Calculated properties

- VSi2 (P6222), F trapped at a vacancy of Si, F next to 2 V and 4 Si: RPBE on rescaled r2SCAN geometries (remark: not checked against measurements) binding energy E_b between the vacancy and the F interstitial (zero-point vibrations omitted, positive if binding is favourable) 2.95 eV, vacancy trap binding energy for the fluorine interstitial (attraction positive, r2SCAN ZPVE included) 2.97 eV